First-principles data

## Si→Sb substitution at the WSi$_{2}$(110)/Si(111) junction interface, at a coverage of 1.95 × 10¹⁴ atoms cm⁻²
DFT-HSE06 results
remark: a nearly equal site gives another shift; an idealized interface; the same calculation in r2SCAN failed its lab check
Φ$_{Bn}$: 0.06 eV
Schottky barrier height to p-type material, φ$_{Bp}$: 1.10 eV